* In3V2F9 (R-3c): HSE06 calculated band gap 3.33 eV
* triclinic Sr3Ca5Mn3Fe5O24 (P1): HSE06 calculated band gap 0.00 eV